Simulation summary

When Ba_Hf–Al_Hf in monoclinic hafnia (charge -3, atom: Ba with 8 O at 2.39 to 3.20 Å, part of the defect) is calculated with HSE06 ΔSCF on r2SCAN geometries (remark: such values missed their lab check, which had only other elements), the Ba 3d BE shift referenced to the barium-on-hafnium defect with charge -2 is 0.14 eV.